With LDA, we obtain for NbS6SnTi in P3m1 (remark: doubtful: it includes the strain energy of another functional's geometry) a formation energy of -1.12 eV/atom.